Task: estimate the PBE result for B2 AlSc [Pm$\bar{3}$m] (remark: doubtful).
Answer: average Fermi velocity 4.532 10⁵ m/s

Task: estimate the PBEsol result for nickeline (NiAs) [P63/mmc] (at 5 GPa) (remark: doubtful).
Answer: average Fermi velocity 5.657 10⁵ m/s